Computed values

[rev-vdW-DF2] NH* decomposition into H* and N* on the Al-terminated (110) surface of D0₂₃-structured ZrAl3: N-H distance in the transition state (breaking bond) = 1.60 Å, magnitude of the transition state's imaginary frequency (rigid slab) = 1296 cm-1, net Bader charge on the adsorbate in the transition state = -2.14 e, zero-point correction to the forward barrier = -0.18 eV